| Compound | Symmetry | Case | Method | Remark | Result |
|---|---|---|---|---|---|
| TiN(111) covered by a complete O layer continuing the N sublattice, with H on one third of the O atoms | - | bis(cyclopentadienyl)cobalt adsorbed, lateral cell area: 0.93 nm² | transition-state theory on rev-vdW-DF2//r2SCAN+rVV10 | not checked against measurements | activation energy for molecular desorption from the Arrhenius equation at 250 °C 0.78 eV; lg(k_des/s⁻¹), molecular desorption, T = 150 °C 8.5; lg(k_des/s⁻¹), molecular desorption, T = 250 °C 10.3; lg(k_des/s⁻¹), molecular desorption, T = 350 °C 11.4; lg(k_des/s⁻¹), molecular desorption, T = 450 °C 12.3 |
| silicon (Si) | Fd-3m | interstitial Fe at the perfect screw dislocation, Burgers vector 1/2⟨110⟩, line along ⟨110⟩, core structure: glide set, reconstructed with a double period, one defect per 15.4 Å of line | dielectric-dependent r2SCAN hybrid on r2SCAN geometries | the same calculation in r2SCAN missed its lab check | binding energy to the dislocation (positive = attractive) for a mid-gap Fermi level, charge state 0 at the core and +1 in the bulk 0.59 eV |
| gallium-doped tetragonal ZrO2 (space group P42/nmc) with Ga on 6.25% of its cation sites and compensating vacancies on 1.56% of its O sites | - | in-plane cell vectors of the polar phase's (001) plane scaled by -2% biaxial strain, own orientation of lowest energy, one special quasi-random Zr30Ga2O63 cell | HSE06 on r2SCAN+rVV10 geometries | not checked against measurements | calculated bandgap energy (counting any defect levels) 5.56 eV |
| decomposition step of surface-bound cyclic CH2CH2CH2CH2CH2CH2 to cyclic CH2CH2CH2CH2CH2CH plus adsorbed H on Cu(111) | - | - | harmonic transition-state theory on r2SCAN+rVV10//rev-vdW-DF2 | the same calculation in rev-vdW-DF2 missed its lab check on barriers | log10(kf/s⁻¹) at 200 °C -1.0; log10(kf/s⁻¹) at 300 °C 1.4; log10(kf/s⁻¹) at 400 °C 3.0; 300 °C reverse rate constant per site at unit coverages, log10(k/s⁻¹) 8.3; log₁₀ of the surface reaction probability per collision from the gas phase at 300 °C -8.2 |
| conversion of TiCl2* + H* to TiCl* + HCl* on the Si termination of C49-TiSi2(021) (cell axes a < c < b) | - | - | RPBE//rev-vdW-DF2 | this method puts whole depositions too far uphill | reaction energy for separately adsorbed reactants and products 0.96 eV |
| α-quartz SiO2(0001) with 9.7 geminal silanols per nm² | - | etch step (*O)2SiF2 + PF3(g) → (*O)SiF3 + *OPF2 (PF3 breaking the Si-O back bond), 1.44 nm² cell | rev-vdW-DF2//r2SCAN+rVV10 | not checked against measurements | adsorption energy of the pre-reaction complex (negative if exothermic) -0.20 eV; reaction energy from separated reactants to product 1.81 eV; reaction energy at the most favourable site found (product relative to separated reactants) 1.35 eV |
| bare CoSi2(111) with Si-Co-Si trilayer termination | - | etch step CCl4(g) → CCl3 (near the surface, with no covalent bond to it) + Cl (on 1 Co and 1 Si) (CCl4 breaking its C-Cl bond), lateral cell area of 1.10 nm² | RPBE//r2SCAN+rVV10 | not checked against measurements; the path was followed in a higher electronic state | reaction energy from the separated reactants to the product 0.07 eV |
| the reaction PH2* → PH* + H* on Rh(111) | - | - | harmonic transition-state theory on rev-vdW-DF2 | this method missed its lab check on barriers; the saddle is mainly another motion than the bond's breaking | log10(kf/s⁻¹) at 200 °C 12.2; log10(kf/s⁻¹) at 300 °C 12.3; log10(kf/s⁻¹) at 400 °C 12.4; 300 °C reverse rate constant per site at unit coverages, log10(k/s⁻¹) 6.1 |
| the gas-phase dissociative electron attachment e⁻ + FeCpEt(CO) → FeCp(CO) + C2H5⁻ | - | - | r2SCAN-D4//ωB97X-D3(BJ) | not checked against measurements; a ground state's spin is unsure | 0 K thermochemical limit for the reaction 2.37 eV |
| Cu monomer on Ta(110) with a quarter of the first-layer atoms replaced by Ge | - | - | r2SCAN+rVV10 | a lower site may have been missed; the clean slab's structure differs between functionals; the added element's arrangement is assumed | shortest adatom–Ta bond length at the saddle point of the hop with the lowest activation energy 2.49 Å; Δz from the clean surface's topmost atom, at the saddle point of the hop with the lowest activation energy 1.96 Å; q_Bader at the saddle point of the easiest hop -0.38 e; abs(ms) of the adatom from Hirshfeld partitioning, saddle point of the lowest-barrier hop 0.00 μB |
| low-density amorphous InGaZnO4 (5.53 g/cm³) | - | In atom (bonded to 5 O; 3.53 Å from the defect) at an O vacancy holding one H (charge -1; as H on metal; the missing O was bonded to 1 Ga and 2 Zn; nearest metals Ga at 1.8 Å, Zn at 2.1 Å, Zn at 2.6 Å, In at 2.9 Å and Ga at 3.1 Å) | r2SCAN | such values missed their lab check, which had only other elements; a learned potential made the glass; the structure isn't a minimum in HSE06; it may ionize in a larger cell; metals trap two of the electrons, and in HSE06 such forms are almost never as stable as charge +1; includes a lasting rearrangement of the glass | ¹¹⁵In C_Q -224 MHz; electric-field-gradient (EFG) asymmetry η 0.54 |
| magnesium aluminum oxide spinel | - | Hf_Mg defect | DD-RSH-CAM | - | minimum Hf–O interatomic distance in charge state +2 1.93 Å; Hf off-site displacement, q = +2 0.00 Å; minimum Hf–O interatomic distance in charge state +1 1.94 Å; Hf off-site displacement, q = +1 0.22 Å; minimum Hf–O interatomic distance in charge state 0 1.94 Å; Hf off-site displacement, q = 0 0.30 Å |
| an isolated pair of neutral Au and Tl atoms | - | lowest electronic state found, spin-unrestricted | scalar-relativistic r2SCAN | - | N↑ − N↓ at 1.1 Å separation 2; N↑ − N↓ at 1.2 Å separation 2; N↑ − N↓ at 1.3 Å separation 2; N↑ − N↓ at 1.4 Å separation 2; N↑ − N↓ at 1.5 Å separation 2; N↑ − N↓ at 1.6 Å separation 0.00 |
| dissociation step O2(a) → 2 O(a) over Ru(0001) with an acac surface density of 1.9 nm⁻² | - | 1.59 nm² cell, acac: acetylacetonate | harmonic transition-state theory on optB88-vdW//rev-vdW-DF2 | the same calculation in rev-vdW-DF2 missed its lab check on clean surfaces' barriers; any barrier to entering the layer is left out; no saddle, as the path falls straight to the products | log10 of the reactive sticking probability at 300 °C, assuming no blocking by the layer 0.0 |
| hydrogen adsorption system on fcc iridium (111) with one adsorbed atom per cell | - | surface unit cell of area 102 Å² | PBEsol+SOC + Boltzmann transport | the same calculation in r2SCAN missed its lab check | drift-momentum loss fraction 1 − p on electron scattering (specular = 0) 0.593; surface-scattering contribution to the resistivity–thickness product per surface, thick-film limit 3.69 μΩ cm nm; non-specular (diffuse) scattering cross section per defect 10.0 Å²; added resistivity × thickness versus the clean surface, scaled to one defect per nm² 0.62 μΩ cm nm |
| niobium metal (Nb) | Im-3m | substrate-free layer, 0.66 nm thick, parallel to the (100) plane, 4-atomic-layer-thick film | r2SCAN | not checked against measurements; magnetic here, unlike the bulk, perhaps spuriously | per-atom excess energy E_exc vs. bulk (0 K) 0.907 eV atom⁻¹; (E − E_bulk)/A at 0 K (A the nominal surface area) 2.64 J m-2 |
| polar orthorhombic (Pca21) ZrO2 | - | lattice-matched to the polar phase's (111) plane under -3% biaxial strain, in its own preferred orientation by energy | HSE06 on r2SCAN+rVV10 geometries | not checked against measurements | calculated bandgap energy 5.59 eV |
| amorphous In-Zn oxide (In:Zn = 1:1) | - | In atom (bonded to 6 O at 2.15 to 2.28 Å), defect-free, quenched sample 1 | r2SCAN with semicore states | such values missed their lab check, which had only other elements; a learned potential made the glass | ¹¹⁵In C_Q 108 MHz |
| O-precovered Mo(110) (9.1 O per nm²) with adsorbed CH2CHCH | - | simulation cell of 1.75 nm² in the surface plane | r2SCAN+rVV10//rev-vdW-DF2 | the same calculation in rev-vdW-DF2 missed its lab check on clean surfaces; the clean surface's cell may differ in width | adsorption energy relative to that on the clean surface (positive = destabilized) 1.11 eV |
| Zn single atom on defective free-standing 1H-TaS2 monolayer with one missing Ta atom | - | transition-state structure for through-plane migration across the sheet | rev-vdW-DF2 | - | distortion energy of the sheet 0.95 eV |
| amorphous HfO2 with 6.7 OH/nm² | - | trimethylgallium adsorbed, 1.19 nm² supercell, gas pressure 10 Pa | transition-state theory on rev-vdW-DF2//r2SCAN+rVV10 | not checked against measurements; one patch of a glass that a learned potential made | log10(equilibrium coverage) of the molecularly adsorbed species at 250 °C, as a fraction of sites and with reactions neglected -6.2 |
| gaseous BF(OH)2 | - | name: fluorodihydroxyborane | PBE0-D3(BJ)//ωB97X-D3(BJ) | not checked against measurements | vertical IP 12.46 eV; adiabatic ionization energy (AIE) 11.95 eV |
| parallel bilayer of trigonal prismatic MoS2 with metal over metal and anion over anion | - | out-of-plane pressure of 4 GPa, stacking labeled bottom to top, anions in uppercase | LDA | not checked against measurements | energy (enthalpy) difference with respect to the AbA BcB configuration 213.56 meV per unit cell; interlayer distance between facing atomic planes 3.252 Å |
| Cl-terminated Si(001)-(2×1) except at the reaction site | - | reaction H* + H* → H2(g) (recombinative desorption) at the two atoms of one dimer (Si-H and Ge-H), 2.36 nm² slab cell | transition-state theory on r2SCAN+rVV10 | this method missed its lab check on barriers; a higher saddle may lie on the way; other bonds change too; the surface rearranged as it relaxed | log10[k(400 °C)/s⁻¹] -2.9; log10[k(600 °C)/s⁻¹] 0.9; log10[k(800 °C)/s⁻¹] 3.3; log10[k(1000 °C)/s⁻¹] 4.9 |
| Gd-doped zinc-blende Al0.75Sc0.25N (4.17% of cations replaced) | - | zero stress, one Al34Sc12Gd2N48 special quasirandom structure (SQS) | r2SCAN+rVV10 | - | crystal volume per cation-sublattice site 23.22 Å³ |
| alpha-silicon nitride | P31c | Er_Si defect, substitutional on Wyckoff letter c (multiplicity 6), nitrogen coordination number 4, mean neighbour distance 1.74 Å | DD-RSH-CAM | this method missed its lab check | minimum stable charge q_min -1 e |
| one F atom replacing one O atom in amorphous In-Ga-Zn oxide (In:Ga:Zn atomic ratio 3:1:1) | - | at an O position whose bonds to In were 2.10, 2.18, 2.23 and 2.40 Å long before the defect was created | HSE06 | a learned potential made the glass; not checked against measurements; one site in one model | ΔE_rxn of O vacancy filling (½F2 reference, charge 0 → +1, EF = EC, negative when favored) -4.61 eV; ΔE_rxn of O vacancy filling (½F2 reference, charge +2 → +1, EF = EC, negative when favored) -4.14 eV |
| polar Pca2₁ phase of ZrO2 with 12.5 cat.% Y and 12.5 cat.% Nb | - | stress-free, single Zr24Y4Nb4O64 special quasirandom structure, collective polarization reversal through the Pbcm intermediate with oxygen crossing the cation planes | r2SCAN | the same calculation in r2SCAN+rVV10 missed its lab check; real films switch at far lower fields | intrinsic coercive field from the maximum slope of the switching path, forward 14.0 MV/cm; intrinsic coercive field from the maximum slope of the switching path, backward 14.2 MV/cm |
| HCl adsorbed on hydroxylated rutile SnO2(110), with 4.7 terminal OH and 4.7 bridging OH per nm² | - | coverage 0.78 per nm², intact | RPBE-D3//r2SCAN+rVV10 | not checked against measurements; depends on the slab's thickness; at best metastable, as a reacted form is lower in r2SCAN+rVV10 | adsorption energy, negative when adsorption is favourable -0.41 eV |
| tetragonal (P42/nmc) Hf0.5Zr0.5O2 | - | clamped to the polar phase's (001) plane at -3% biaxial strain, in its own lowest orientation, one quasi-random Hf16Zr16O64 cell | LDA | the same calculation in r2SCAN+rVV10 missed its lab check | total energy difference with respect to the Pca2_1 ferroelectric film 1.0 meV per formula unit |
| the reaction C2H2* → CHC* + H* on Ni/Si-terminated NiSi(111) | - | - | r2SCAN+rVV10//rev-vdW-DF2 | not checked against measurements | reaction energy for separately adsorbed reactants and products 0.73 eV |
| amorphous Ta2O5 with 4.7 OH per nm² | - | tricarbonyl(trimethylenemethane)ruthenium adsorbed on a full inhibitor layer of (dimethylamino)trimethylsilane (bound by SiMe3(NMe2) + H* → SiC3H9* + C2H7N; 3.9 per nm²), 1.27 nm² cell | transition-state theory on r2SCAN+rVV10 | not checked against measurements; one patch of a glass that a learned potential made; the slab has a lower form; with estimated vibrations | lg(k_des/s⁻¹), molecular desorption, T = 150 °C 12.5 |